Calculated properties

r2SCAN+rVV10 with HSE06 band edges gives the Ir(100) [Fm3̄m]/GaAs(100) [F4̄3m] interface, lattice match 4 (remark: this method failed a lab check: a barrier's change between two metals on one substrate) an n-type Schottky barrier of 1.11 eV and a p-type Schottky barrier of 0.195 eV. In experiments on Ir on GaAs, the Schottky barrier for electrons is 0.91 eV (300 K, n-type, highest reported value).

r2SCAN+rVV10 with HSE06 band edges predicts that P63/mmc Mo2GaC(0001) on P-4m2 Ga2AsP(112) [zincblende (110)] (remark: this method failed a lab check: a barrier's change between two metals on one substrate) has an n-type Schottky barrier of 0.646 eV and a p-type Schottky barrier of 1.11 eV.

r2SCAN+rVV10 with HSE06 band edges predicts that P42/mnm IrO2(110) on Pm-3m BaSnO3(100) (remark: this method failed a lab check: a barrier's change between two metals on one substrate) has an n-type Schottky barrier of 0.296 eV and a p-type Schottky barrier of 2.29 eV.

r2SCAN+rVV10 with HSE06 band edges gives I41/amd YSi2(001) on F-43m ZnTe(110), fit 2 (remark: this method failed a lab check: a barrier's change between two metals on one substrate) an n-type Schottky barrier of 1.13 eV and a p-type Schottky barrier of 0.904 eV.

r2SCAN+rVV10 with HSE06 band edges gives Pm-3m ScPt(110) on P63/mmc MoSe2(0001) (remark: this method failed a lab check: a barrier's change between two metals on one substrate) an n-type Schottky barrier of 0.424 eV and a p-type Schottky barrier of 0.978 eV.

r2SCAN+rVV10 with HSE06 band edges gives the Th(111) [Fm3̄m]/MoO₃(100) [Pnma] interface (remark: this method failed a lab check: a barrier's change between two metals on one substrate) an n-type Schottky barrier of 0.118 eV and a p-type Schottky barrier of 3.09 eV.

r2SCAN+rVV10 with HSE06 band edges predicts that monolayer PtS₂ supported on Au(111) (remark: this method failed a lab check: a barrier's change between two contacts, against spectra) has an n-type Schottky barrier of 0.834 eV and a p-type Schottky barrier of 1.82 eV.

r2SCAN+rVV10 with HSE06 band edges predicts that Sn(100) on ZrO2-ended BaZrO3(001) (cubic perovskite structure) has an n-type Schottky barrier of 1.59 eV.